ωB97M-V/SMD//B3LYP-D4 run on first transition state in the aqueous cleavage of the B-N bond of B(NH2)(OH)-NHB(NH2)2 (a cluster model of boron nitride) by H3PO4, 3 further explicit waters, etchant at 1 mol/L, associative path; at this point: B-O forms and H transfer finished: Wiberg bond index (WBI) for the B-N bond to the departing group = 1.03, IAO net charge q(B) of the central atom = 0.85 e, leaving-nitrogen IAO charge = -0.84 e, Wiberg bond order of the B–O bond being formed = 0.22